compound; system; theory; remark; result
TiN(100) (clean surface); "reaction Ru(EtCp)(NC4H4) → C11H12NRu* + H* (by C-H scission, on the surface's metal atoms; Ru(EtCp)(NC4H4) = (ethylcyclopentadienyl)(pyrrolyl)ruthenium) at a full inhibitor layer of acetylacetone (enol) (bound by Hacac → C5H7O2* + ½ H2; 3.4 per nm²), A = 1.78 nm² per cell"; rev-vdW-DF2//r²SCAN+rVV10; "not checked against measurements; from a constrained structure, not a true saddle; its electronic state is in doubt"; activation barrier from the adsorbed state 5.03 eV
amorphous HfO2 with 6.7 OH per nm², carrying the product of Ru(dmbd)(CO)3 → Ru(dmbd)(CO)2* + CO; reaction Ru(dmbd)(CO)2* + H2 → RuH(CO)2(dmbd·H)*, 1.19 nm² cell; HSE06-D3(BJ)//r²SCAN+rVV10; "not checked against measurements; one patch of a glass that a learned potential made; the precursor's own reaction is doubtful"; "activation barrier from the adsorbed state 1.63 eV; TS energy relative to separated reactants 1.50 eV; reaction energy with the products still adsorbed, referenced to the separated reactants -0.61 eV"
methylated amorphous SiO2 with 2.8 Si-CH3/nm² and 1.4 OH/nm² (model of SiOCH); reaction CCTBA → Co2(CO)5(C6H10)* + CO (CCTBA = dicobalt hexacarbonyl tert-butylacetylene), A = 1.45 nm² per cell; ωB97M-V//r²SCAN+rVV10; "r2SCAN+rVV10 missed its lab check on barriers; from a constrained structure, not a true saddle; its electronic state is in doubt; one patch of a glass that a learned potential made; the slab may have a lower form"; "activation barrier from the adsorbed state 1.26 eV; TS energy relative to separated reactants 0.44 eV"